Calculated properties

Formula, Case, Method, Remark, Result
gas-phase dissociative electron attachment e⁻ + FeCp(SiH3)(CO) → FeCp(CO)⁻ + SiH3, -, ωB97M-V//ωB97X-D3(BJ), not checked against measurements; spin-contaminated, 0 K thermochemical threshold energy 1.48 eV
aqueous-phase [Pt(NH₃)(OH)(H₂O)₂]+, "sq. planar, 2S + 1 = 1", B3LYP-D4/C-PCM with no outer waters, -, harmonic frequency of the highest-energy normal mode 3784 cm-1
CO(ads) on CoSi(100) with Co/Si termination, -, rev-vdW-DF2, this method missed its lab check on binding energies, harmonic Gibbs free energy of adsorption at 10 Pa and 200 °C -0.92 eV; harmonic Gibbs free energy of adsorption at 10 Pa and 300 °C -0.69 eV; harmonic Gibbs free energy of adsorption at 10 Pa and 400 °C -0.46 eV
gaseous SeI, name: selenium monoiodide, r²SCAN-D4//ωB97X-D3(BJ), not checked against measurements, vertical ionization potential 8.69 eV; adiabatic ionization energy (AIE) 8.68 eV; adiabatic electron affinity Eea 2.35 eV
amorphous GaZnO_x (Ga/Zn = 1/5), "O atom (bonded to 1 Ga and 3 Zn; 2.83 Å from the defect) at an O vacancy holding one H (charge +1; as H on metal; the missing O was bonded to 2 Ga and 1 Zn; nearest metals Ga at 1.7 Å, Zn at 1.8 Å, Ga at 3.0 Å, Zn at 3.5 Å and Zn at 3.5 Å)", r2SCAN meta-GGA, "not checked against measurements; a learned potential made the glass; includes a lasting rearrangement of the glass; without the cell's charged background, about 0.2 eV higher per unit of positive charge; with the core hole its sign may differ", initial-state oxygen 1s core-electron binding energy minus its mean value in the film without defects -0.19 eV; initial-state O 1s core-level binding energy shift relative to the same atom in the defect-free structure -0.23 eV
amorphous InGaO_x (In/Ga = 1/1), "O atom (neighbours Ga at 1.88 Å (which has 5 O), Ga at 2.05 Å (5 O), In at 2.10 Å (5 O), In at 2.37 Å (6 O)), pristine structure from quench run 3", r²SCAN ΔSCF, not checked against measurements; a learned potential made the glass, ΔEB(O 1s) with respect to the pristine-film O average 0.11 eV
bare W(110), "inhibitor layer of trimethoxy(phenyl)silane (bound by SiPh(OMe)3 → SiC9H13O3* + ½ H2), 1.48 nm² cell", r²SCAN+rVV10, this method missed its lab check on layers' densities and losses; a molecule has in effect broken, "saturation density of molecules, until sites are exhausted or further molecules bind over 2.0 eV more weakly than the first 1.3 molecules per nm²"
InGaZnO₄ with an amorphous structure, "O atom (bonded to 1 In, 1 Ga and 1 Zn; 3.84 Å from the defect) at interstitial H (charge -1; as a hydroxyl; nearest metals Ga at 2.4 Å, Ga at 2.5 Å, Ga at 2.7 Å, In at 2.8 Å and Ga at 2.9 Å)", r2SCAN meta-GGA, "not checked against measurements; a learned potential made the glass; it may ionize in a larger cell; metals trap two of the electrons, and in HSE06 such forms are almost never as stable as charge +1; without the cell's charged background, about 0.2 eV higher per unit of positive charge; with the core hole its sign may differ", initial-state oxygen 1s core-electron binding energy minus its mean value in the film without defects -0.57 eV; initial-state O 1s core-level binding energy shift relative to the same atom in the defect-free structure 0.03 eV
adlayer of Cp on Si-terminated HfSi(210) (axes b < c < a), 2.14 nm² of surface per periodic cell, RPBE//rev-vdW-DF2, "not checked against measurements; at best metastable in rev-vdW-DF2; a forced packing, past saturation; lies above a mixture of thinner and denser layers in rev-vdW-DF2", "average formation energy per adsorbed species at 4.2 per square nanometre, relative to CH₄ and H₂ in the gas phase 6.97 eV"
monoclinic HfO₂, "C_O–C_O pair, charge -2, at a 4-fold site of O and a 3-fold site of O, C1 symmetry, local vibrational mode: the 2nd highest of 2", RPBE at r²SCAN's lattice, "its lab check passed, but had no case like this; may lie within the host's longitudinal optical band", harmonic vibrational frequency 820 cm-1
"shorted BaTiO₃ FeCAP (P4mm phase, (001) orientation) with SrO-terminated SrRuO₃(001) on both sides", "17 cation planes thick, ending in TiO2, cubic perovskite SrRuO3 strained to fit the film, abrupt single-domain model, with Al in place of all the outermost cations at its top interface, polarized toward the top interface, reached by spontaneous reversal from the opposite polarity, at the interface that the polarization points away from", r²SCAN+rVV10, not checked against measurements, "areal number density of film Ti to electrode O contacts 6.4 per nm²; minimum Ti(film)–O(electrode) interatomic distance d_min 2.03 Å; avg. contact length, film Ti to electrode O 2.03 Å; areal number density of film O to electrode Sr contacts 25.4 per nm²; minimum O(film)–Sr(electrode) interatomic distance d_min 2.66 Å; avg. contact length, film O to electrode Sr 2.66 Å"
gas-phase reaction WCl5 + Si(OOH)(OSiH3)3 → W(OOSi(OSiH3)3)Cl4 + HCl, second reactant: a molecular model of a hydroperoxide; surface modeled: silica, ωB97M-V//ωB97X-D3(BJ), -, κ_Eck at 100 °C for the highest-lying TS 1.3; κ_Eck at 200 °C for the highest-lying TS 1.2; κ_Eck at 300 °C for the highest-lying TS 1.1; κ_Eck at 400 °C for the highest-lying TS 1.1